Computed values

1. Rh2Fe (space group Cmmm, no. 65): r²SCAN max. atomic-sphere spin moment m_s 3.30 μ_B
2. CuMgGdAs2 (space group P3m1, no. 156): r²SCAN max. atomic-sphere spin moment m_s 7.00 μ_B
3. ScHfAl2 (space group Cmmm): r²SCAN max. atomic-sphere spin moment m_s 0.31 μ_B
4. Co7La3C2 (space group R-3m, no. 166): r²SCAN max. atomic-sphere spin moment m_s 1.30 μ_B
5. Gd2O6S (space group C2/c, no. 15): r²SCAN max. atomic-sphere spin moment m_s 6.86 μ_B, energy of the most stable non-altermagnetic spin configuration with respect to the most stable altermagnetic one -1.9 meV per magnetic atom
6. Sr8GeBi5 (space group I-4): r2SCAN+rVV10 max. atomic-sphere spin moment m_s 0.82 μ_B
7. Fe2Ca2P2N (space group C2/m, no. 12): r²SCAN max. atomic-sphere spin moment m_s 2.53 μ_B
8. CuLaF5 (space group C2/c, no. 15): r2SCAN+U max. atomic-sphere spin moment m_s 0.81 μ_B, average spin splitting in the highest 1 eV of occupied states 0.016 eV, average spin splitting within 1 eV above the conduction band minimum 0.006 eV, energy of the most stable non-altermagnetic spin configuration with respect to the most stable altermagnetic one 0.0 meV per magnetic atom
9. V2FeSe5 (space group Cmcm, no. 63): r2SCAN+rVV10 max. atomic-sphere spin moment m_s 3.01 μ_B, energy of the most stable non-altermagnetic spin configuration with respect to the most stable altermagnetic one -132 meV per magnetic atom
10. NpAg3Cl8 (space group R-3m, no. 166): r2SCAN+rVV10 max. atomic-sphere spin moment m_s 2.83 μ_B
11. Pt9Rh2Co (space group P4/mmm, no. 123): r²SCAN max. atomic-sphere spin moment m_s 2.33 μ_B
12. Tc2Y5O12 (space group C2/m, no. 12): r²SCAN max. atomic-sphere spin moment m_s 0.90 μ_B
13. IrCo2W (space group Ama2, no. 40): r²SCAN max. atomic-sphere spin moment m_s 1.36 μ_B, energy of the most stable non-altermagnetic spin configuration with respect to the most stable altermagnetic one -58 meV per magnetic atom
14. YBCO6.5 (Ba4Y2Cu6O13) (space group Fmmm, no. 69): r2SCAN+U max. atomic-sphere spin moment m_s 0.59 μ_B, energy of the most stable non-altermagnetic spin configuration with respect to the most stable altermagnetic one -3.7 meV per magnetic atom
15. MnPd6Au (space group P4/mmm): r²SCAN max. atomic-sphere spin moment m_s 4.18 μ_B
16. Li3Np2ZrS6 (space group C2/m): r²SCAN max. atomic-sphere spin moment m_s 3.63 μ_B
17. TaRb2Cl4F2 (space group C2/m, no. 12): r2SCAN+rVV10 max. atomic-sphere spin moment m_s 0.33 μ_B
18. NiFe2(PO4)2 (space group P21): r2SCAN+U max. atomic-sphere spin moment m_s 3.49 μ_B, average spin splitting in the highest 1 eV of occupied states 0.004 eV, average spin splitting within 1 eV above the conduction band minimum 0.007 eV, energy of the most stable non-altermagnetic spin configuration with respect to the most stable altermagnetic one 0.8 meV per magnetic atom
19. FeCuPb2Sr2O6 (space group Pnc2, no. 30): r2SCAN+U max. atomic-sphere spin moment m_s 3.86 μ_B, energy of the most stable non-altermagnetic spin configuration with respect to the most stable altermagnetic one -2.7 meV per magnetic atom
20. Cr4FeF12 (space group Immm, no. 71): r2SCAN+U max. atomic-sphere spin moment m_s 3.59 μ_B
21. CaCo2GeN (space group Cmcm): r²SCAN max. atomic-sphere spin moment m_s 1.03 μ_B
22. CsIrP2O8 (space group C2/m, no. 12): r²SCAN max. atomic-sphere spin moment m_s 0.71 μ_B
23. LaTiAs (space group P4/nmm): r²SCAN max. atomic-sphere spin moment m_s 0.30 μ_B
24. PuThNa2Se4 (space group P2/m, no. 10): r2SCAN+rVV10 max. atomic-sphere spin moment m_s 5.17 μ_B
25. CaAg(SeO3)2 (space group C2/c): r²SCAN max. atomic-sphere spin moment m_s 0.44 μ_B
26. CuHPO3·2H2O (space group P21/c, no. 14): r2SCAN+rVV10 max. atomic-sphere spin moment m_s 0.73 μ_B, energy of the most stable non-altermagnetic spin configuration with respect to the most stable altermagnetic one -0.6 meV per magnetic atom
27. CuGdSrTeS2 (space group Cmcm, no. 63): r2SCAN+rVV10 max. atomic-sphere spin moment m_s 6.97 μ_B, energy of the most stable non-altermagnetic spin configuration with respect to the most stable altermagnetic one -0.3 meV per magnetic atom
28. Np3CaK4O12 (space group Im-3m, no. 229): r2SCAN+U max. atomic-sphere spin moment m_s 0.98 μ_B
29. Sn2MnNa2S6 (space group C2/m, no. 12): r²SCAN max. atomic-sphere spin moment m_s 4.37 μ_B
30. Ag2Na3HP4O14 (space group P-1, no. 2): r²SCAN max. atomic-sphere spin moment m_s 0.48 μ_B
31. Rh9CoV2 (space group P4/mmm, no. 123): r²SCAN max. atomic-sphere spin moment m_s 2.26 μ_B
32. FeLa2N3 (space group C2/c, no. 15): r²SCAN max. atomic-sphere spin moment m_s 2.92 μ_B, energy of the most stable non-altermagnetic spin configuration with respect to the most stable altermagnetic one -11 meV per magnetic atom